Computed values

An ultrathin sheet of lead monoselenide was studied in BLYP, where its average in-plane Young's modulus of the sheet equals 42.46 N/m.
Al2CS (R3m) (+2% uniaxial strain along [11-20]) was studied in LDA, where its strain-induced change in total energy equals 3.319 meV per atom and its σ (uniaxial, tension positive) equals 3.717 GPa.